Calculated properties

r2SCAN+D3(BJ) gives orthorhombic SiSe2 (space group #72) (under biaxial strain of +3% in the (001) plane, other dimensions fixed) an energy relative to the unstrained cell of 3.039 meV/atom and a mean in-plane stress, positive in tension of 0.563 GPa.
SCAN+rVV10 predicts that In2TeSe (space group #69) (-1.5% (010) biaxial strain) has an energy relative to the unstrained cell of 2.753 meV/atom and a mean in-plane stress, positive in tension of -0.975 GPa.
r2SCAN+rVV10 predicts that montroydite (HgO) (space group #62) (uniaxial strain ε = -1.5% along [100]) has an energy relative to the unstrained cell of 1.049 meV/atom and a uniaxial stress, positive in tension of -1.342 GPa.
SevenNet-0 (machine-learned potential) predicts that FeIr3Ga2 (space group P4/mmm) (+1% biaxial strain in the (110) plane) has an energy relative to the unstrained cell of 2.187 meV/atom and a mean in-plane stress, positive in tension of 2.417 GPa.
BEEF-vdW gives In3S4 (space group #65) (-3% [010] uniaxial strain, lateral dimensions fixed) (remark: doubtful) an energy relative to the unstrained cell of 7.448 meV/atom.
PET-MAD-S 1.6 (machine-learned potential) gives Nb4TiC4 (space group #87) (+2% [110] uniaxial strain, lateral dimensions fixed) an energy relative to the unstrained cell of 5.765 meV/atom and a uniaxial stress, positive in tension of 7.505 GPa.
HSE06 hybrid DFT predicts that AuPtCa2 (space group #38) (uniaxial strain ε = +2.4% along [100]) (remark: doubtful) has an energy relative to the unstrained cell of 2.770 meV/atom.
r2SCAN+D3(BJ) gives SnHf4S7Se3 (space group #156) (uniaxial strain ε = +2.4% along [11-20]) an energy relative to the unstrained cell of 5.244 meV/atom and a uniaxial stress, positive in tension of 3.028 GPa.
SevenNet-0 (machine-learned potential) gives Mn3Ge (space group #194) (uniaxial strain ε = +2.4% along [1-100]) an energy relative to the unstrained cell of 2.365 meV/atom and a uniaxial stress, positive in tension of 2.640 GPa.
DFT (PBEsol) predicts that Bi4Sc2Ba3 (space group #12) (-1.5% (100) biaxial strain) has an energy relative to the unstrained cell of 3.267 meV/atom and a mean in-plane stress, positive in tension of -0.887 GPa.
DFT (PBEsol) gives Ag3GeF7 (space group #160) (uniaxial strain ε = +1.5% along [11-20]) an energy relative to the unstrained cell of 0.292 meV/atom and a uniaxial stress, positive in tension of 0.487 GPa.
r2SCAN meta-GGA gives Sn4Pd (space group #68) (+3% [100] uniaxial strain, lateral dimensions fixed) an energy relative to the unstrained cell of 7.391 meV/atom and a uniaxial stress, positive in tension of 3.031 GPa.
MEAM (force field) predicts that NiCo2Fe3Mn6 (space group #8) (under biaxial strain of +1.5% in the (001) plane, other dimensions fixed) has an energy relative to the unstrained cell of 5.795 meV/atom and a mean in-plane stress, positive in tension of 5.039 GPa.
EAM (force field) gives Al2Ni2PtCu (space group #38) (+1.6% [001] uniaxial strain, lateral dimensions fixed) an energy relative to the unstrained cell of 1.542 meV/atom and a uniaxial stress, positive in tension of 2.329 GPa.
r2SCAN meta-GGA gives Pt6MnCr (space group #123) (under biaxial strain of +2% in the (110) plane, other dimensions fixed) (remark: doubtful) an energy relative to the unstrained cell of 18.24 meV/atom.
PET-OMAD-S (machine-learned potential) gives AgPbSeF (space group P4/nmm) (+2% biaxial strain in the (001) plane) an energy relative to the unstrained cell of 3.757 meV/atom and a mean in-plane stress, positive in tension of 1.440 GPa.
Tersoff (force field) predicts that SC16 GaAs (uniaxial strain ε = -1.5% along [111]) has an energy relative to the unstrained cell of 1.119 meV/atom and a uniaxial stress, positive in tension of -1.106 GPa.
DFT (PBEsol) gives Ga4In3BSb8 (space group #156) (uniaxial strain ε = +1.2% along [11-20]) an energy relative to the unstrained cell of 0.758 meV/atom and a uniaxial stress, positive in tension of 0.780 GPa.
DFT (PBEsol) gives Al2SSe2 (space group #9) (uniaxial strain ε = -1% along [001]) an energy relative to the unstrained cell of 0.532 meV/atom and a uniaxial stress, positive in tension of -0.672 GPa.
CHGNet 0.3.0 (machine-learned potential) gives C14 Cr2Ti (space group #194) (-2.25% (10-10) biaxial strain) an energy relative to the unstrained cell of 8.148 meV/atom and a mean in-plane stress, positive in tension of -4.671 GPa.
DFT (PBEsol) predicts that Rb3SbF6 (space group #146) (-1% (0001) biaxial strain) has an energy relative to the unstrained cell of 0.932 meV/atom and a mean in-plane stress, positive in tension of -0.565 GPa.
PET-OMAD-S (machine-learned potential) predicts that Y3La5Sb8 (space group #166) (+0.75% (0001) biaxial strain) has an energy relative to the unstrained cell of 0.451 meV/atom and a mean in-plane stress, positive in tension of 0.270 GPa.
mBEEF gives Sn4Se3Te (space group #65) (under biaxial strain of +2.4% in the (010) plane, other dimensions fixed) an energy relative to the unstrained cell of 12.17 meV/atom and a mean in-plane stress, positive in tension of 2.935 GPa.
SOGGA predicts that In5N2As2Sb (space group R3m) (+2% uniaxial strain along [0001], other dimensions held) has an energy relative to the unstrained cell of 3.613 meV/atom and a uniaxial stress, positive in tension of 2.565 GPa.
PET-OMat-S (machine-learned potential) predicts that Ca2Cd3Cu2 (space group C2/m) (+0.8% biaxial strain in the (001) plane) has an energy relative to the unstrained cell of 0.570 meV/atom and a mean in-plane stress, positive in tension of 0.498 GPa.
SCAN+rVV10 gives Tl4SnSe8 (space group R3m) (-0.75% uniaxial strain along [0001]) an energy relative to the unstrained cell of 0.289 meV/atom and a uniaxial stress, positive in tension of -0.399 GPa.
PET-MAD-S 1.6 (machine-learned potential) gives AgCuBa2Sb2 (space group #187) (uniaxial strain ε = -2% along [11-20]) an energy relative to the unstrained cell of 3.115 meV/atom and a uniaxial stress, positive in tension of -1.659 GPa.
r2SCAN meta-GGA gives HfSiO4 (space group #216) (+2.4% [110] uniaxial strain, lateral dimensions fixed) an energy relative to the unstrained cell of 6.153 meV/atom and a uniaxial stress, positive in tension of 3.564 GPa.
SevenNet-l3i5 (machine-learned potential) gives Zn5NiTi (space group #123) (+0.8% (001) biaxial strain) an energy relative to the unstrained cell of 0.372 meV/atom and a mean in-plane stress, positive in tension of 0.482 GPa.
SevenNet-0 (machine-learned potential) gives NpS (space group #225) (+2.4% (001) biaxial strain) an energy relative to the unstrained cell of 14.68 meV/atom and a mean in-plane stress, positive in tension of 4.422 GPa.
MEAM (force field) gives Ni7W (space group #225) (uniaxial strain ε = +1.6% along [111]) an energy relative to the unstrained cell of 3.421 meV/atom and a uniaxial stress, positive in tension of 5.952 GPa.
DFT (PBEsol) predicts that HgAg2SiS3Te (space group #8) (-2% (010) biaxial strain) has an energy relative to the unstrained cell of 5.059 meV/atom and a mean in-plane stress, positive in tension of -1.674 GPa.